Σ99 (7 7 10)[1-10] symmetric tilt grain boundary in bcc Ta
functional: LAK + Landauer transport
remark: the same calculation in r2SCAN missed its lab check; may depend on the cell's size
area-specific resistance: 0.705 fΩ m²
electron reflection coefficient R (mean): 53.5 %
Landauer conductance per unit area: 0.7594 ×10¹⁵ S/m²

adsorbed Al(CH<sub>3</sub>)Br<sub>2</sub> on the Al-terminated γ-TiAl(110) surface
functional: r2SCAN+rVV10//rev-vdW-DF2
remark: the same calculation in rev-vdW-DF2 missed its lab check on binding energies; some starts fell apart, so it may be short-lived; the slab's lower magnetic state isn't used
harmonic Gibbs free energy of adsorption at 10 Pa and 200 °C: -0.59 eV
harmonic Gibbs free energy of adsorption at 10 Pa and 300 °C: -0.32 eV
harmonic Gibbs free energy of adsorption at 10 Pa and 400 °C: -0.06 eV

W-doped (11-24)[1-100] symmetric tilt GB in hcp Ru, substituting on the most open Ru site, one solute atom per 0.65 nm²
functional: r²SCAN
remark: this method missed its lab check
solute binding energy relative to a substitutional site in bulk Ru, negative if bound: -0.03 eV

cubic Mo (space group Im-3m), in shear on (110) along [1-10], other stresses relaxed
functional: r²SCAN
minimum acoustic wave modulus ρv_min² (14% shear strain): 29.8 GPa